Formula; Space group; Case; Theory; Volume [Å³/atom]
rhombohedral Pb3Ge12Si; R3m; -; PET-MAD-S 1.6 (machine-learned potential); 26.3
CBr3F3Ge; C2/m; at 1 GPa; rVV10; 21.9